{"formula": "amorphous InGaZnO₄ cooled from the melt at 270 K/ps", "case": "Zn atom (bonded to 3 O; to 4 O without the defect; 2.72 Å from the defect) at interstitial H (charge -1; as a hydroxyl; nearest metals Ga at 2.4 Å, In at 2.5 Å, Zn at 2.6 Å, In at 2.7 Å and Zn at 2.7 Å)", "xc": "r²SCAN", "remark": "not checked against measurements; a learned potential made the glass; it may ionize in a larger cell; metals trap two of the electrons, and in HSE06 such forms are almost never as stable as charge +1; includes a lasting rearrangement of the glass; without the cell's charged background, about 0.2 eV higher per unit of positive charge; with the core hole its sign may differ", "Zn 1s binding energy shift in the initial-state approximation, relative to the Zn mean in the pristine film [eV]": 0.66, "defect-induced initial-state shift in the Zn 1s binding energy of the same atom [eV]": 0.65}
{"formula": "amorphous In-Ga-Zn oxide (In:Ga:Zn = 1:1:4)", "case": "Zn atom (neighbours O at 1.92, 2.01 and 2.01 Å; H at 1.66 Å; nearest metal Zn at 2.57 Å; 1.66 Å from the defect) at interstitial H (charge -1; as H on metal; nearest metals Zn at 1.7 Å, Zn at 1.8 Å, Zn at 2.4 Å, Zn at 2.6 Å and Zn at 2.6 Å)", "xc": "r²SCAN", "remark": "not checked against measurements; a learned potential made the glass; usually not the lowest form at this charge; without the cell's charged background, about 0.2 eV higher per unit of positive charge; with the core hole its sign may differ", "Zn 1s binding energy shift in the initial-state approximation, relative to the Zn mean in the pristine film [eV]": 0.59, "defect-induced initial-state shift in the Zn 1s binding energy of the same atom [eV]": -0.53}
{"formula": "a-InZnO (In:Zn = 1:1)", "case": "Zn atom (neighbours O at 1.96, 1.97 and 2.14 Å; H at 1.63 Å; nearest metal Zn at 2.90 Å; 1.63 Å from the defect) at interstitial H (charge -1; as H on metal; nearest metals Zn at 1.6 Å, Zn at 1.8 Å, In at 2.6 Å, In at 2.8 Å and Zn at 3.2 Å)", "xc": "r²SCAN", "remark": "not checked against measurements; a learned potential made the glass; usually not the lowest form at this charge; includes a lasting rearrangement of the glass; without the cell's charged background, about 0.2 eV higher per unit of positive charge; with the core hole its sign may differ", "Zn 1s binding energy shift in the initial-state approximation, relative to the Zn mean in the pristine film [eV]": 0.64, "defect-induced initial-state shift in the Zn 1s binding energy of the same atom [eV]": 0.54}
{"formula": "amorphous In-Ga-Zn-O (In:Ga:Zn = 5:1:6)", "case": "Zn atom (bonded to 4 O; 3.29 Å from the defect) at interstitial H (charge +1; as a hydroxyl; nearest metals Zn at 2.5 Å, Zn at 2.6 Å, In at 2.7 Å, In at 3.0 Å and Zn at 3.3 Å)", "xc": "r²SCAN", "remark": "not checked against measurements; a learned potential made the glass; without the cell's charged background, about 0.2 eV higher per unit of positive charge; with the core hole its sign may differ", "Zn 1s binding energy shift in the initial-state approximation, relative to the Zn mean in the pristine film [eV]": 0.07, "defect-induced initial-state shift in the Zn 1s binding energy of the same atom [eV]": 0.03}
{"formula": "amorphous In-Zn oxide (In:Zn = 1:2)", "case": "Zn atom (bonded to 4 O; 3.43 Å from the defect) at interstitial H (charge -1; as a hydroxyl; nearest metals Zn at 2.5 Å, Zn at 2.5 Å, Zn at 2.6 Å, Zn at 2.6 Å and In at 2.7 Å)", "xc": "r²SCAN", "remark": "not checked against measurements; a learned potential made the glass; it may ionize in a larger cell; metals trap two of the electrons, and in HSE06 such forms are almost never as stable as charge +1; without the cell's charged background, about 0.2 eV higher per unit of positive charge; with the core hole its sign may differ", "Zn 1s binding energy shift in the initial-state approximation, relative to the Zn mean in the pristine film [eV]": 0.18, "defect-induced initial-state shift in the Zn 1s binding energy of the same atom [eV]": -0.02}
{"formula": "a-InZnO (In:Zn = 1:3)", "case": "Zn atom (bonded to 4 O; 3.52 Å from the defect) at an O vacancy holding one H (charge +1; as H on metal; the missing O was bonded to 1 In and 3 Zn; nearest metals Zn at 1.9 Å, Zn at 2.0 Å, In at 2.3 Å, Zn at 2.4 Å and Zn at 3.1 Å)", "xc": "r²SCAN", "remark": "not checked against measurements; a learned potential made the glass; without the cell's charged background, about 0.2 eV higher per unit of positive charge; with the core hole its sign may differ", "Zn 1s binding energy shift in the initial-state approximation, relative to the Zn mean in the pristine film [eV]": -0.23, "defect-induced initial-state shift in the Zn 1s binding energy of the same atom [eV]": 0.01}
{"formula": "a-InZnO (In:Zn = 1:5)", "case": "Zn atom (bonded to 4 O; 3.94 Å from the defect) at an O vacancy holding one H (charge +1; as H on metal; the missing O was bonded to 3 In; nearest metals In at 2.1 Å, In at 2.2 Å, In at 2.9 Å, In at 3.5 Å and Zn at 3.6 Å)", "xc": "r²SCAN", "remark": "not checked against measurements; a learned potential made the glass; without the cell's charged background, about 0.2 eV higher per unit of positive charge; with the core hole its sign may differ", "Zn 1s binding energy shift in the initial-state approximation, relative to the Zn mean in the pristine film [eV]": -0.30, "defect-induced initial-state shift in the Zn 1s binding energy of the same atom [eV]": 0.02}
{"formula": "amorphous In-Ga-Zn-O (In:Ga:Zn = 1:2:1)", "case": "Zn atom (bonded to 4 O; 3.80 Å from the defect) at an O vacancy holding two H (charge +2; as one H on metal and a hydroxyl; the missing O was bonded to 1 In, 2 Ga and 1 Zn; nearest metals Ga at 1.7 Å, Ga at 2.2 Å, In at 2.4 Å, Zn at 2.5 Å and Zn at 3.6 Å)", "xc": "r²SCAN", "remark": "not checked against measurements; a learned potential made the glass; without the cell's charged background, about 0.2 eV higher per unit of positive charge; with the core hole its sign may differ", "Zn 1s binding energy shift in the initial-state approximation, relative to the Zn mean in the pristine film [eV]": -0.52, "defect-induced initial-state shift in the Zn 1s binding energy of the same atom [eV]": -0.19}
{"formula": "amorphous Ga-Zn oxide (Ga:Zn = 1:5)", "case": "Zn atom (bonded to 4 O; 3.72 Å from the defect) (the lower in shift of 2 such) at an O vacancy holding two H (charge +2; as one H on metal and a hydroxyl; the missing O was bonded to 2 Ga and 1 Zn; nearest metals Ga at 1.4 Å, Zn at 1.9 Å, Ga at 2.3 Å, Zn at 3.6 Å and Zn at 3.6 Å)", "xc": "r²SCAN", "remark": "not checked against measurements; a learned potential made the glass; includes a lasting rearrangement of the glass; without the cell's charged background, about 0.2 eV higher per unit of positive charge; with the core hole its sign may differ", "Zn 1s binding energy shift in the initial-state approximation, relative to the Zn mean in the pristine film [eV]": -0.59, "defect-induced initial-state shift in the Zn 1s binding energy of the same atom [eV]": -0.44}
{"formula": "a-GaZnO (Ga:Zn = 1:1)", "case": "Zn atom (bonded to 4 O; 2.94 Å from the defect) at an O vacancy holding one H (charge +1; as H on metal; the missing O was bonded to 2 Ga and 2 Zn; nearest metals Ga at 1.8 Å, Zn at 2.0 Å, Ga at 2.5 Å, Zn at 2.7 Å and Zn at 2.9 Å)", "xc": "r²SCAN", "remark": "not checked against measurements; a learned potential made the glass; without the cell's charged background, about 0.2 eV higher per unit of positive charge; with the core hole its sign may differ", "Zn 1s binding energy shift in the initial-state approximation, relative to the Zn mean in the pristine film [eV]": 0.23, "defect-induced initial-state shift in the Zn 1s binding energy of the same atom [eV]": 0.01}
{"formula": "amorphous In-Ga-Zn oxide (In:Ga:Zn = 1:1:2)", "case": "Zn atom (bonded to 4 O; 3.30 Å from the defect) at interstitial H (charge -1; as H on metal; nearest metals Ga at 1.6 Å, Zn at 2.1 Å, Zn at 3.0 Å, In at 3.2 Å and Zn at 3.3 Å)", "xc": "r²SCAN", "remark": "not checked against measurements; a learned potential made the glass; usually not the lowest form at this charge; includes a lasting rearrangement of the glass; without the cell's charged background, about 0.2 eV higher per unit of positive charge; with the core hole its sign may differ", "Zn 1s binding energy shift in the initial-state approximation, relative to the Zn mean in the pristine film [eV]": 0.05, "defect-induced initial-state shift in the Zn 1s binding energy of the same atom [eV]": 0.18}